- rhombohedral Sn6H12N3OP (R3m): HSE06+D3 density 3.395 g/cm³, mean distance to the nearest neighbour 1.732 Å, lattice constant a 12.32 Å, lattice constant c 9.075 Å, mean distance from the Sn site to its 2 nearest neighbours 1.708 Å
- rhombohedral PbCdSSe (R-3m): r2SCAN density 7.253 g/cm³, mean distance to the nearest neighbour 2.871 Å, lattice constant a 4.109 Å, lattice constant c 40.46 Å, mean distance from the Cd site to its 6 nearest neighbours 2.825 Å
- Mg4TaAg5 (P4/mmm): r2SCAN density 7.682 g/cm³, mean distance to the nearest neighbour 2.854 Å, lattice constant a 3.089 Å, lattice constant c 18.52 Å, mean distance from the Ta site to its 12 nearest neighbours 2.970 Å
- orthorhombic Sc3ZnC (Cmcm): r2SCAN density 3.906 g/cm³, mean distance to the nearest neighbour 2.413 Å, lattice constant a 3.347 Å, lattice constant b 12.02 Å, lattice constant c 8.976 Å, mean distance from the C site to its 6 nearest neighbours 2.286 Å
- ZrTi5Sn2O (Cm): r2SCAN density 6.431 g/cm³, mean distance to the nearest neighbour 2.306 Å, lattice constant a 10.60 Å, lattice constant b 5.895 Å, lattice constant c 4.824 Å, β of the conventional cell 90.13 °
- rhombohedral InGa3Sb3As (R3m): r2SCAN density 5.504 g/cm³, mean distance to the nearest neighbour 2.606 Å, lattice constant a 4.339 Å, lattice constant c 42.43 Å, mean distance from the Sb site to its 4 nearest neighbours 2.672 Å
- tetragonal Ni8Li (I4/mmm): r2SCAN density 8.332 g/cm³, mean distance to the nearest neighbour 2.435 Å, lattice constant a 7.379 Å, lattice constant c 3.488 Å, mean distance from the Ni site to its 12 nearest neighbours 2.460 Å
- RuCu6Pd2 (Immm): r2SCAN density 10.21 g/cm³, mean distance to the nearest neighbour 2.533 Å, lattice constant a 2.633 Å, lattice constant b 8.166 Å, lattice constant c 10.52 Å, mean distance from the Cu site to its 12 nearest neighbours 2.599 Å
- tetragonal SrMnAgP (P4/nmm): r2SCAN density 5.661 g/cm³, mean distance to the nearest neighbour 2.614 Å, lattice constant a 3.794 Å, lattice constant c 11.47 Å, mean distance from the Ag site to its 4 nearest neighbours 2.683 Å
- rhombohedral GaScO3 (R3m): r2SCAN density 4.638 g/cm³, mean distance to the nearest neighbour 2.030 Å, lattice constant a 3.306 Å, lattice constant c 18.46 Å, mean distance from the Sc site to its 4 nearest neighbours 1.962 Å
- rhombohedral InGa6Sb7 (R3m): r2SCAN density 5.519 g/cm³, mean distance to the nearest neighbour 2.666 Å, lattice constant a 4.382 Å, lattice constant c 75.22 Å, mean distance from the Sb site to its 4 nearest neighbours 2.685 Å
- monoclinic LiBi3O8 (C2/m): r2SCAN density 7.608 g/cm³, mean distance to the nearest neighbour 2.031 Å, lattice constant a 9.570 Å, lattice constant b 5.547 Å, lattice constant c 6.266 Å, β of the conventional cell 91.24 °